Computed values

At the PET-MAD-S 1.6 (machine-learned potential) level, Rb2InSbTe4 in P2/m shows an isotropic shear modulus μ (Hill approximation) of 15.09 GPa, a Young's modulus (Voigt–Reuss–Hill average) of 38.28 GPa, a Poisson's ratio (Voigt–Reuss–Hill average) of 0.268, a polycrystalline longitudinal elastic wave velocity v$_l$ of 3.033 km s⁻¹, a v$_t$ (polycrystal) of 1.707 km s⁻¹ and an elastic-constant Debye temperature T$_D$ of 170.0 K. At the PET-OMat-S (machine-learned potential) level, cubic FeSc$_3$N (iron scandium nitride) in Pm-3m shows a polycrystalline longitudinal elastic wave velocity v$_l$ of 6.559 km s⁻¹, a v$_t$ (polycrystal) of 3.852 km s⁻¹ and an elastic-constant Debye temperature T$_D$ of 496.2 K. According to r2SCAN+D3(BJ), triclinic H$_3$BOF$_4$ in P-1 has a minimum optical phonon frequency ω$_{min}$ at the Γ point (imaginary modes negative) of 77.37 cm-1. At the PET-MAD-S 1.6 (machine-learned potential) level, monoclinic Cu$_2$ZnSnSe$_3$Te in Cm shows a ΔH$_f$ of -0.42 eV/atom. According to MACE-MPA-0 (machine-learned potential), orthorhombic ordered Ta$_{0.5}$Nb$_{0.5}$W$_2$ in Cmm2 has a minimum optical phonon frequency ω$_{min}$ at the Γ point (imaginary modes negative) of 52.95 cm-1. According to PBEsol, K3AlP2 in Ibam (remark: doubtful) has a one-third of the trace of the high-frequency dielectric tensor of 6.015 and an orientationally averaged refractive index in the long-wavelength limit of 2.453. According to HSE06, tetragonal CaPdNiP$_2$ (calcium palladium nickel phosphide) in I-4m2 (+2.4% uniaxial deformation along [001]) has a DOS within ~0.2 eV of E$_F$ of 0.328 states/eV per atom, an E$_{strain}$ of 5.046 meV atom⁻¹ and a uniaxial stress (tension positive) of 4.329 GPa. At the HSE06 level, monoclinic Zr$_2$Co$_2$NiPd intermetallic in C2/m shows a ΔH$_f$ of -0.08 eV/atom. At the r2SCAN level, Ga2TaAsO8 in Cmmm (-3.6% biaxial strain in the (010) plane) shows an E$_{strain}$ of 58.12 meV atom⁻¹ and a mean in-plane stress (negative in compression) of -27.25 GPa. At the PBEsol level, Sr4Sb2O in I4mm (+2% uniaxial strain along [001]) shows a mean ε$_{trans}$ of -0.418 %. At the r2SCAN level, monoclinic Sr$_2$PdPtH$_8$ (strontium palladium platinum hydride) in C2/m shows a ΔH$_f$ of -0.54 eV/atom. According to r2SCAN, BaCa2Y in P4/mmm has a ΔH$_f$ of 0.11 eV/atom. At the PBEsol level, cubic HfTaMo$_2$ intermetallic in Fm-3m shows an elastic-constant Debye temperature T$_D$ of 267.0 K. According to r2SCAN+D4, LiCa2AgCl6 in R3 has a calculated direct gap E$_g$,dir of 4.386 eV. At the r2SCAN level, PbSiS4 in I-4 shows a minimum optical phonon frequency ω$_{min}$ at the Γ point (imaginary modes negative) of 80.49 cm-1 and a lattice contribution to the c-axis thermal conductivity at room temperature of 4.453 W m-1 K-1. At the SevenNet-l3i5 (machine-learned potential) level, trigonal Sc$_2$O$_2$Se in P-3m1 shows a C44 of 54.41 GPa, a Poisson's ratio (Voigt–Reuss–Hill average) of 0.300, a polycrystalline longitudinal elastic wave velocity v$_l$ of 6.162 km s⁻¹, a v$_t$ (polycrystal) of 3.296 km s⁻¹ and an elastic-constant Debye temperature T$_D$ of 446.4 K.